{"compound": "InAl₉Sb₁₀", "space_group": "P1, #1", "system": "neutral Vac_Al (site 9 of 9), supercell of 40 atoms", "method": "r2SCAN", "calculated largest Eg near the Fermi energy [eV]": 0.962, "calculated ε(lowest unoccupied) − ε(highest occupied) [eV]": 0.000}
{"compound": "Ta₃Nb₄C₇", "space_group": "R3̄m, #166", "system": "P_C (site 2 of 4), doped with 14.3% phosphorus", "method": "HSE06", "DOS within ~0.4 eV of EF [states/eV per atom]": 0.301}
{"compound": "Cs₂RbNbOF₅ (100) surface", "space_group": "I4mm, #107", "system": "slab thickness = 9.9 Å", "method": "HSE06", "work function [eV]": 1.76}
{"compound": "cubic magnesium silicide (311) surface", "system": "slab thickness = 17.2 Å", "method": "LDA", "work function [eV]": 3.93}
{"compound": "MgY3Ni8", "space_group": "Cm", "system": "neutral Ni vacancy (site 2 of 4), 36-atom cell, from the pure elements", "method": "HSE06", "remark": "doubtful: it includes the strain energy of another functional's geometry", "energy of formation [eV]": 1.83}
{"compound": "CaCd₂TeO₆", "space_group": "R3, #146", "method": "SevenNet-0 (machine-learned potential)", "bulk modulus B [GPa]": 110}
{"compound": "BaSr₃Zn₂", "space_group": "C2/m, #12", "method": "PBEsol", "formation enthalpy [eV per atom]": -0.10}
{"compound": "InBr₂ (indium dibromide)", "space_group": "Pnna, #52", "system": "(001) slab, slab thickness = 5.2 Å", "method": "r2SCAN", "calculated VBM–CBM gap [eV]": 3.19}